* AlZn3 (No. 139), neutral aluminum vacancy defect, 32-atom cell, Zn-rich: HSE06 (remark: doubtful: it includes the strain energy of another functional's geometry) E_f 0.47 eV
* CoIrRu (No. 107), neutral antisite ruthenium on the iridium sublattice, 27-atom cell, from the pure elements: PBEsol E_f 0.18 eV
* BiSbZr6 (No. 200), neutral antimony vacancy defect, 32-atom cell, from the pure elements: r2SCAN+SOC (remark: doubtful: it includes the strain energy of another functional's geometry) E_f 4.64 eV
* Sr3P2 (P-3m1), neutral Xe interstitial, 30-atom cell, P-rich: SevenNet-l3i5 (machine-learned potential) E_f 1.97 eV
* CGe5Si6 (No. 21), neutral silicon vacancy defect (next to 1 C), 24-atom cell, from the pure elements: LDA (remark: doubtful: it includes the strain energy of another functional's geometry) E_f 2.09 eV
* Ir9Nb2Ru (No. 123), neutral ruthenium vacancy defect, 48-atom cell, from the pure elements: HSE06 (remark: doubtful: it includes the strain energy of another functional's geometry) E_f 1.26 eV
* CaCu2GaGe (No. 44), neutral antisite germanium on the copper sublattice (5-fold site), 25-atom cell, from the pure elements: PBEsol E_f -0.47 eV
* I3SbZn3 (No. 6), neutral interstitial zinc, 28-atom cell, from the pure elements: LDA (remark: doubtful: it includes the strain energy of another functional's geometry) E_f 1.50 eV
* L12 CrPd3, neutral hydrogen in an interstitial position, 32-atom cell, Cr-rich: PBEsol E_f -0.04 eV
* InTi3 (No. 221), neutral antisite indium on the titanium sublattice, 32-atom cell, In-rich: r2SCAN+SOC (remark: doubtful: it includes the strain energy of another functional's geometry) E_f -0.12 eV
* Ge2HfNi2 (No. 139), neutral nickel vacancy defect, 25-atom cell, from the pure elements: PET-OMat-S (machine-learned potential) E_f 0.28 eV
* HfZrTiPd2Ni2As4 (Pm), neutral As vacancy (7-fold site), 44-atom cell, from the pure elements: r²SCAN E_f 3.25 eV
* Zn4S2SeTe (P3m1), neutral S vacancy (site 1 of 4), 48-atom cell, from the pure elements: PBEsol E_f 3.55 eV
* Nb2Si2V (No. 127), neutral niobium vacancy defect, 30-atom cell, from the pure elements: AM05 (remark: doubtful: it includes the strain energy of another functional's geometry) E_f 3.07 eV
* Al7Cu (No. 123), neutral aluminum vacancy defect (site 1 of 4), 32-atom cell, Al-rich: LDA (remark: doubtful: it includes the strain energy of another functional's geometry) E_f 0.81 eV
* Sr3Ti2AlO9 (P-3m1), neutral O vacancy (next to 2 Ti), 45-atom cell, from the pure elements: WC (remark: doubtful: it includes the strain energy of another functional's geometry) E_f 0.42 eV
* AlMgPt6 (No. 123), neutral antisite magnesium on the platinum sublattice (next to 4 Al and 8 Pt), 32-atom cell, from the pure elements: vdW-DF-cx (remark: doubtful: it includes the strain energy of another functional's geometry) E_f -0.86 eV
* MoN6W5 (No. 156), neutral tungsten vacancy defect (site 5 of 5), 48-atom cell, from the pure elements: r²SCAN E_f 1.32 eV
* Ge9Si2Sn (No. 115), neutral fluorine in an interstitial position, 48-atom cell, from the pure elements: PET-MAD-S 1.6 (machine-learned potential) E_f -2.10 eV
* Sc4CuC2Sb (P-6m2), neutral C vacancy, 32-atom cell, from the pure elements: LDA (remark: doubtful: it includes the strain energy of another functional's geometry) E_f 1.64 eV
* TiW2 (Fd-3m), neutral W vacancy, 24-atom cell, Ti-rich: PET-OMat-S (machine-learned potential) E_f 2.78 eV
* O6RuScSr2 (No. 12), neutral antisite scandium on the strontium sublattice, 30-atom cell, from the pure elements: HSE06 (remark: not the ground state; doubtful: it includes the strain energy of another functional's geometry) E_f -0.29 eV
* Ge5SSe5Sn (No. 6), neutral antisite germanium on the selenium sublattice (site 3 of 5), 24-atom cell, from the pure elements: MS-B86bl (remark: doubtful: it includes the strain energy of another functional's geometry) E_f 1.46 eV
* Ga3In3P4Sb2 (No. 1), neutral antisite antimony on the gallium sublattice (next to 1 In, 1 P and 2 Sb), 36-atom cell, from the pure elements: HSE06 (remark: doubtful: it includes the strain energy of another functional's geometry) E_f 1.42 eV